Computed values

| crystal | symmetry | system | lab value | method | remark | result |
|---|---|---|---|---|---|---|
| β-As2Te3 | R-3m | -4.5% uniaxial strain along [0001] | unstrained As2Te3 (monoclinic, C2/m): band gap 1.0 eV (0 K) | mBJ | doubtful: the gap is so narrow that the bands may be crossed or inverted | computed direct band gap 0.129 eV |
| Bi2SSeTe | P21/m | - | - | DFT-LDA | without LO-TO splitting | highest phonon wavenumber at q = 0 (without LO–TO splitting) 229 cm⁻¹ |
| Na2TlPS4 | I-42m | - | - | GGA-PBEsol | - | compression modulus 27 GPa |
| Nb6InBi | Pm-3 | - | - | r²SCAN | - | volume per atom 19.0 Å³/atom |
| SnZrSe4 | I-4 | - | - | DD-r2SCANH | - | computed band gap 2.14 eV |
| In2Al5Sb4As3 | R3m | - | - | MACE-MPA-0 (machine-learned potential) | without LO-TO splitting | highest phonon wavenumber at q = 0 (without LO–TO splitting) 328 cm⁻¹ |
| Hf3TeSe8 | R-3m | - | - | rVV10 | - | hole effective mass mh* harmonically averaged over directions 0.532 m₀; G_VRH 16.19 GPa; Hill-averaged Young's modulus 41.72 GPa; single-crystal elastic constant C11 99.72 GPa; single-crystal elastic constant C12 23.61 GPa |
| ZnTiO3 | P-1 | +2% biaxial strain in the (001) plane, other dimensions held | unstrained ZnTiO3 (R-3): band gap 3.06 eV | HSEsol | - | computed direct band gap 4.920 eV |
| TiMoNbIr | F-43m | - | - | HSE | - | computed band gap 0.00 eV |
| VCrSe2 | P-4m2 | - | - | vdW-DF-C09 | - | density of states within about 0.4 eV of the Fermi energy 0.286 states/eV per atom |
| RuPdO2 | R-3m | - | - | PET-OMAD-S (machine-learned potential) | - | volume per atom 11.1 Å³/atom |
| Sr2SiO4 | Fddd | - | - | GGA-PBEsol | without LO-TO splitting | highest phonon wavenumber at q = 0 (without LO–TO splitting) 881 cm⁻¹ |
| RuCo2Ga | Fm-3m | on the lattice of FeCo2Ga | - | PET-OMat-S (machine-learned potential) | without LO-TO splitting | highest phonon wavenumber at q = 0 (without LO–TO splitting) 254 cm⁻¹ |
| Ba2CoIn | R3m | - | - | r²SCAN | - | density of states within about 0.2 eV of the Fermi energy 1.222 states/eV per atom; average Fermi velocity 2.078 10⁵ m/s |
| Hf6N2O | P-31m | at 2.5 GPa | - | HSE | - | volume per atom 15.1 Å³/atom |
| Co2PdPtNi8 | C2/m | - | - | rVV10 | - | computed band gap 0.00 eV |